Calculated properties

According to PBEsol, randomly distributed O interstitials in cubic Ni3Al [Pm-3m] (12.0 per 100 lattice sites, begun with parallel moments) has a smallest nearest-neighbour separation between oxygen atoms of 2.47 Å, a minimum interatomic distance r_min for O-Al pairs of 1.84 Å, a minimum interatomic distance r_min for O-Ni pairs of 1.84 Å, a smallest nearest-neighbour separation between aluminum atoms of 3.17 Å, a minimum interatomic distance r_min for Al-Ni pairs of 2.24 Å and a smallest nearest-neighbour separation between nickel atoms of 2.32 Å. According to r2SCAN+rVV10, a 5-atom Sb cluster on TiN(111) capped by 1 ML F occupying the N sites of the following layer (lowest form found, unreacted with the surface) (remark: this method missed its lab check; an idealized termination) has a binding energy per atom relative to free atoms (positive = bound) of 2.23 eV and an energy to split into supported clusters of 3 and 2 atoms of 2.43 eV. At the HISS level, H interstitial near the m-ZrO2(001)/a-SiO2 interface (6.8 Å into the amorphous SiO2 from interface 2, bonded to 1 O at charge +1, bonded to 1 Si at charge -1) (remark: one site in one model; shallow levels aren't counted; its depth differs with its charge) shows a stable charge q for EF at the VBM of monoclinic ZrO2 of 1 e and a lowest-energy charge state with EF at the CBM of monoclinic ZrO2 of -1 e. According to r2SCAN+rVV10//rev-vdW-DF2, the reaction SiH3OCH(CH3)2* → CH3CH(CH3)O* + SiH3* on Si/Ti-terminated C54-TiSi2(131) (axes a < b < c) (remark: the same calculation in rev-vdW-DF2 missed its lab check; no saddle, as the path falls straight to the products) has a proposed-path barrier height above the adsorbed initial state of 0.01 eV and a maximum energy along the proposed reaction path, relative to the gas-phase reactant of -2.01 eV.